Computed values

Calculations on NbVSnC (space group P-3m1) with r²SCAN yield a V spin moment magnitude (with SOC) of 0.36 μB.

With r²SCAN, we obtain for CsMgNpF6 (space group Imma) a Np spin moment magnitude (with SOC) of 3.35 μB.